Simulation summary

When CH2CH adsorbed on Mo(110) precovered with 8.0 O per nm² (1.12 nm² cell) is calculated with RPBE//rev-vdW-DF2 (remark: the same calculation in rev-vdW-DF2 missed its lab check on clean surfaces; the layer rearranges into a higher form than its reference, and a lower one may exist; an adsorbed state may be short-lived), the change in adsorption energy from the clean surface (positive if weaker) is 0.95 eV.